Calculated properties

1. AuO in P2_1/c, spin-unpolarized: r²SCAN+rVV10 energy of formation -0.12 eV/atom
2. Nb2Mn in P4_2/mnm: DFT (r2SCAN) energy of formation -0.02 eV/atom